1. FeNi₅Ga₂ (100) surface [I4/mmm], 3.7-Å-thick slab: r2SCAN E_vac − EF 4.54 eV
2. Y₅TiN₆ (010) surface [C2/m], 10.1-Å-thick slab: PBEsol E_vac − EF 2.68 eV
3. Pd₃NiSe₈ [C2/m], 2D sheet, 2-layer: LDA E_vac − EF 5.27 eV
4. ZrAu₂ (100) surface [I4/mmm], 8.9-Å-thick slab: r2SCAN E_vac − EF 4.16 eV
5. Zr₅TiC₆ (100) surface [C2/m], 20.8-Å-thick slab: r2SCAN (remark: doubtful) E_vac − EF 4.02 eV
6. Ir₂Ni (001) surface [I4/mmm], 10.8-Å-thick slab: r2SCAN E_vac − EF 5.68 eV
7. VPd3 [Pm-3m], (111) surface, 11.1 Å film: HSE06 E_vac − EF 4.55 eV
8. LaAlGe₂ (001) surface [Cmcm], 11.8-Å-thick slab: r2SCAN E_vac − EF 3.61 eV
9. GdP₅ (001) surface [P2₁/m], 10.4-Å-thick slab: PBEsol (remark: doubtful: the cell's symmetry or starting geometry may have kept it from a lower structure) E_vac − EF 3.62 eV
10. V₂Ir₃Zn (101) surface [P4/mmm], 10.7-Å-thick slab: PBEsol E_vac − EF 4.45 eV
11. Ti₆VRh₅ (010) surface [Cmmm], 19.3-Å-thick slab: r2SCAN E_vac − EF 4.42 eV
12. MnRhNiGa (110) surface [F4̄3m], 6.2-Å-thick slab: r2SCAN E_vac − EF 4.56 eV
13. Ir₃Rh₅ (110) surface [P4/mmm], 5.7-Å-thick slab: optB88-vdW E_vac − EF 5.45 eV
14. ZnAl₃, (110) thin film, roughly 8 Å in thickness, a {100} face of the cubic parent, outermost aluminum substituted with indium: LDA E_vac − EF 4.10 eV
15. Nb5Cr4Fe [P4/mmm], (110) surface, 4.3 Å film: HSE06 E_vac − EF 4.33 eV
16. Ga₂Sn₂Bi (101) surface [I4/mmm], 3.8-Å-thick slab: PBEsol E_vac − EF 4.25 eV